Computed values

| Formula | Case | Theory | Remark | Result |
|---|---|---|---|---|
| clean ruthenium (0001) surface | tricarbonyl(1,3-cyclohexadiene)ruthenium adsorbed on a full inhibitor layer of butylphosphonic acid (bound by BuPO3H2 → PC4H10O3* + ½ H2; 5.7 per nm²), cell footprint 1.57 nm² | transition-state theory on optB88-vdW//r²SCAN+rVV10 | not checked against measurements; the reference layer relaxed to a lower form; with estimated vibrations | log10 of the rate constant of molecular desorption in s⁻¹ (150 °C) 10.4; log10 of the rate constant of molecular desorption in s⁻¹ (250 °C) 11.9; log10 of the rate constant of molecular desorption in s⁻¹ (350 °C) 12.9 |
| a-SiO2 with a surface OH coverage of 4.1 per nm² | tris(dimethylamino)silane adsorbed on a full inhibitor layer of (dimethylamino)trimethylsilane (bound by SiMe3(NMe2) + H* → SiC3H9* + C2H7N; 2.8 per nm²), cell footprint 1.45 nm² | transition-state theory on r²SCAN+rVV10 | not checked against measurements; one patch of a glass that a learned potential made; the slab has a lower form; with estimated vibrations | log10 of the rate constant of molecular desorption in s⁻¹ (150 °C) 12.2 |
| amorphous HfO2 with 6.7 OH per nm² | tetrakis(dimethylamido)hafnium adsorbed on a full inhibitor layer of benzenethiol (bound by PhSH + OH* → C6H5S* + H2O; 4.2 per nm²), 1.19 nm² cell | transition-state theory on rev-vdW-DF2//r²SCAN+rVV10 | not checked against measurements; one patch of a glass that a learned potential made; with estimated vibrations | log10 of the rate constant of molecular desorption in s⁻¹ (150 °C) 12.2 |
| bare TiN(100) | tetrakis(dimethylamido)hafnium adsorbed on a full inhibitor layer of butanal (bound by butanal → C4H7O* + ½ H2; 5.6 per nm²), less one molecule per cell,, 1.78 nm² cell | transition-state theory on rev-vdW-DF2//r²SCAN+rVV10 | not checked against measurements; with estimated vibrations | log10 of the rate constant of molecular desorption in s⁻¹ (150 °C) 12.6 |
| Si(100)-(2×1) with Cl-Si-Si-Cl surface dimers (one Cl per dimer atom) | SnCl4 adsorbed, cell footprint 1.18 nm² | transition-state theory on HSE06-D3(BJ)//r²SCAN+rVV10 | not checked against measurements | log10 of the rate constant of molecular desorption in s⁻¹ (150 °C) 12.4 |
| a-Al2O3 with a surface OH coverage of 7.2 per nm² | bis(tert-butylimido)bis(dimethylamido)molybdenum adsorbed on a full inhibitor layer of aniline (bound by aniline + OH* → C6H6N* + H2O; 4.5 per nm²), cell footprint 1.11 nm² | transition-state theory on ωB97M-V//r²SCAN+rVV10 | not checked against measurements; crowded by its periodic images; one patch of a glass that a learned potential made; the slab has a lower form; with estimated vibrations | log10 of the rate constant of molecular desorption in s⁻¹ (150 °C) 9.8; log10 of the rate constant of molecular desorption in s⁻¹ (250 °C) 11.7; log10 of the rate constant of molecular desorption in s⁻¹ (350 °C) 13.0 |
| amorphous Si3N4 with 4.3 NH2 and 4.3 NH per nm² | MoCl5 adsorbed on a full inhibitor layer of acetic acid (bound by AcOH + NH2* → C2H3O2* + NH3; 4.3 per nm²), 1.16 nm² cell | transition-state theory on rev-vdW-DF2//r²SCAN+rVV10 | not checked against measurements; one patch of a glass that a learned potential made; the slab has a lower form; with estimated vibrations | log10 of the rate constant of molecular desorption in s⁻¹ (250 °C) 12.5 |
| a-Ta2O5 with a surface OH coverage of 4.7 per nm² | inhibitor layer of pyridine (bound by pyridine → pyridine*), 1.27 nm² slab cell, inhibitor loading 0.8 molecules/nm² | transition-state theory on HSE06-D3(BJ)//r²SCAN+rVV10 | r2SCAN+rVV10 missed its lab check on layers' densities and losses; one patch of a glass that a learned potential made; the slab has a lower form | log10 of the rate constant of molecular desorption in s⁻¹ (150 °C) 0.2; log10 of the rate constant of molecular desorption in s⁻¹ (250 °C) 3.4; log10 of the rate constant of molecular desorption in s⁻¹ (350 °C) 5.6; log10 of the rate constant of molecular desorption in s⁻¹ (450 °C) 7.1 |
| H-passivated 4H-SiC(0001) with one H atom per top-layer Si | tetrakis(dimethylamido)hafnium adsorbed, cell footprint 0.98 nm² | transition-state theory on HSE06-D3(BJ)//r²SCAN+rVV10 | not checked against measurements; on the hexagonally stacked one of this polytype's two terraces | log10 of the rate constant of molecular desorption in s⁻¹ (150 °C) 10.8; log10 of the rate constant of molecular desorption in s⁻¹ (250 °C) 12.4 |
| bare Mo(110) | HfCl4 adsorbed on a full inhibitor layer of ethanol (bound by EtOH → C2H5O* + ½ H2; 5.9 per nm²), less one molecule per cell,, 1.54 nm² cell | transition-state theory on optB88-vdW//r²SCAN+rVV10 | not checked against measurements; it binds more strongly between the inhibitors; its electronic state is in doubt; rates may be too high at low temperature; the reference layer relaxed to a lower form; with estimated vibrations | log10 of the rate constant of molecular desorption in s⁻¹ (150 °C) 12.1; log10 of the rate constant of molecular desorption in s⁻¹ (250 °C) 12.9 |
| hydroxylated m-ZrO2(-111) with 4.5 bridging OH/nm² | HfCl4 adsorbed on a full inhibitor layer of bis(dimethylamino)dimethylsilane (bound by SiMe2(NMe2)2 + H* → SiC4H12N* + C2H7N; 2.3 per nm²), cell footprint 1.33 nm² | transition-state theory on optB88-vdW//r²SCAN+rVV10 | not checked against measurements; the reference layer relaxed to a lower form; with estimated vibrations | log10 of the rate constant of molecular desorption in s⁻¹ (150 °C) 12.2 |
| clean copper (111) surface | (cyclopentadienyl)tris(dimethylamido)hafnium adsorbed on a full inhibitor layer of benzenethiol (bound by PhSH → C6H5S* + ½ H2; 5.4 per nm²), less one molecule per cell,, cell footprint 1.48 nm² | transition-state theory on optB88-vdW//r²SCAN+rVV10 | not checked against measurements; with estimated vibrations | log10 of the rate constant of molecular desorption in s⁻¹ (150 °C) 10.1; log10 of the rate constant of molecular desorption in s⁻¹ (250 °C) 11.8; log10 of the rate constant of molecular desorption in s⁻¹ (350 °C) 13.0 |
| clean tungsten (110) surface | HfCl4 adsorbed on a full inhibitor layer of diethyl disulfide (bound by Et2S2 → 2 C2H5S*; 2.7 per nm²), cell footprint 1.48 nm² | transition-state theory on r²SCAN+rVV10 | not checked against measurements; with estimated vibrations | log10 of the rate constant of molecular desorption in s⁻¹ (150 °C) 12.4 |